Simulation summary

monoclinic Sc6O5N [No. 12] by DFT (r2SCAN) → Sc 3d orbital occupancy per atom 1.7, scandium 3d band centre (filled states only, Fermi level at zero) -4.08 eV, O 2p orbital occupancy per atom 5.0, oxygen 2p band centre (filled states only, Fermi level at zero) -7.24 eV, N 2p orbital occupancy per atom 4.2, nitrogen 2p band centre (filled states only, Fermi level at zero) -5.19 eV
orthorhombic In2FeSc [No. 63] by DFT (r2SCAN) → Sc 3d orbital occupancy per atom 1.8, scandium 3d band centre (filled states only, Fermi level at zero) -1.61 eV, Fe 3d orbital occupancy per atom 6.7, iron 3d band centre (filled states only, Fermi level at zero) -2.51 eV, In 5s orbital occupancy per atom 1.1, indium 5s band centre (filled states only, Fermi level at zero) -6.12 eV
monoclinic C11H9N5O [No. 4] by r2SCAN+rVV10 → N 2p orbital occupancy per atom 3.4, barycentre of the filled part of the N 2p band referenced to the valence band edge Ev -4.42 eV
trigonal AlMn8Zr2Hf [No. 156] by DFT (r2SCAN) → Al 3p orbital occupancy per atom 2.7, aluminum 3p band centre (filled states only, Fermi level at zero) -3.02 eV
tetragonal AlGaCu4TiSc [No. 123] by DFT (r2SCAN) → Sc 3d orbital occupancy per atom 2.1, scandium 3d band centre (filled states only, Fermi level at zero) -2.43 eV, Ti 3d orbital occupancy per atom 3.1, titanium 3d band centre (filled states only, Fermi level at zero) -2.29 eV, Cu 3d orbital occupancy per atom 9.7, copper 3d band centre (filled states only, Fermi level at zero) -3.77 eV
rhombohedral ReAg6F12 [No. 148] by DFT (r2SCAN) → Ag 4d orbital occupancy per atom 9.8, silver 4d band centre (filled states only, Fermi level at zero) -1.64 eV, Re 5d orbital occupancy per atom 4.1, rhenium 5d band centre (filled states only, Fermi level at zero) -4.62 eV, F 2p orbital occupancy per atom 5.6, fluorine 2p band centre (filled states only, Fermi level at zero) -4.83 eV
orthorhombic VTl3Se2S2 [No. 42] by r2SCAN+rVV10 → Tl 6s orbital occupancy per atom 1.8, barycentre of the filled part of the Tl 6s band referenced to the valence band edge Ev -4.12 eV, Tl 6p orbital occupancy per atom 1.0, V 3d orbital occupancy per atom 3.7, barycentre of the filled part of the V 3d band referenced to the valence band edge Ev -2.03 eV, Se 4p orbital occupancy per atom 4.4
LiCo2O4 [C2/c] by r2SCAN+U → Co 3d orbital occupancy per atom 7.0, barycentre of the filled part of the Co 3d band referenced to the valence band edge Ev -2.73 eV, O 2p orbital occupancy per atom 5.0, barycentre of the filled part of the O 2p band referenced to the valence band edge Ev -3.24 eV